Calculated properties

- 6H-silicon carbide: PBEsol electron effective mass 0.49 m_e [experiment: electron mass 0.69 m_e (6H)]
- Sr2Ca2Sb2S (I4/mmm): r2SCAN+rVV10 electron effective mass 0.27 m_e
- triclinic WOBr2I2 (P1): r2SCAN+rVV10 electron effective mass 0.49 m_e
- Sr3Sc2O6 (I4/mmm), +6.75% shear strain between [100] and [001]: EV93 electron effective mass 1.47 m_e
- magnesium aluminate spinel, biaxial ε_∥ = -0.5%, (110) plane: PBEsol electron effective mass 0.38 m_e
- monoclinic ZrTeSe4 (C2/m), +3% (100) biaxial strain, out-of-plane dimension fixed: v2-sregTM electron effective mass 0.16 m_e
- C6H2B2Cl2S4 (P-1), at 2 GPa: LDA electron effective mass 1.36 m_e
- cubic Tl3SbBr6 (Fm-3m): WC electron effective mass 0.09 m_e